Crystal & Space group & Theory & E_form [eV atom⁻¹] \\
\hline
Al2Pt3Sr3 & Pnma & r²SCAN & -0.96 \\
C9H12N2O7S & P-1 & r2SCAN+rVV10 & -0.57 \\
CsK2CeI8 & P2/m & r2SCAN+rVV10 & -1.42 \\
Au4MgBa2Ge3 & P-4m2 & r²SCAN & -0.58 \\